With DFT (PBEsol), we obtain for (0001) cleavage with V replacing Co atoms at the fracture plane in Co (space group P63/mmc, no. 194) (4.78 V per nm² or 1 per 4 primitive cells of the plane, neutral cell, cut between atomic planes 1.98 Å apart) an unrelaxed E_sep (opening δ = 0.25 Å) of 0.425 J/m², an unrelaxed E_sep (opening δ = 0.45 Å) of 1.085 J/m², an unrelaxed E_sep (opening δ = 0.55 Å) of 1.450 J/m², an unrelaxed E_sep (opening δ = 0.65 Å) of 1.815 J/m², an unrelaxed E_sep (opening δ = 0.9 Å) of 2.670 J/m² and an unrelaxed E_sep (opening δ = 1.4 Å) of 3.946 J/m².

Calculations on decohesion at a (111) layer of calcium atoms substituting for aluminum in Al (space group Fm-3m, no. 225) (3.63 Ca per nm² or 1 per 4 primitive cells of the plane, neutral cell, cut between atomic planes 2.30 Å apart) with r2SCAN meta-GGA yield an unrelaxed E_sep (opening δ = 2.2 Å) of 1.491 J/m² and an energy per unit area to pull the two halves far apart without relaxation of 1.680 J/m².